O (Cmcm), at 1.5 GPa; LDA; lowest optical-branch frequency at the BZ center (negative for an imaginary mode) 139.6 cm-1
tetragonal ordered Hf0.5Ti1.5MoPt (I4mm, tetragonal); r2SCAN; lowest optical-branch frequency at the BZ center (negative for an imaginary mode) 68.96 cm-1
Sr3PbO4 (Pm-3m); PBEsol; lowest optical-branch frequency at the BZ center (negative for an imaginary mode) -141.6 cm-1; relative permittivity ε_r (electronic contribution, averaged over directions) 6.121; static refractive index n(0) averaged over directions 2.474; birefringence (n_e − n_o) 0.000
tetragonal MoRu2Ni2 (I4mm, tetragonal), under +3% shear between [001] and [110]; r2SCAN; lowest optical-branch frequency at the BZ center (negative for an imaginary mode) 110.8 cm-1